Compound, Space group, Case, Functional, Remark, Result
ordered Ta0.5Nb0.5, "Pmm2, no. 25", -, r2SCAN, -, K0 188 GPa
Al5Co4Hf, "P4/mmm, no. 123", -, HSE06, doubtful: it includes the strain energy of another functional's geometry, E_form -0.44 eV per atom
C16H6S6, "C2/c, no. 15", at 1.5 GPa, DD-r2SCANH, -, calculated minimum vertical band gap 2.676 eV
LaPdSn2, Cmcm, -, PET-OMAD-S (machine-learned potential), -, cell volume per atom 24.5 Å³ per atom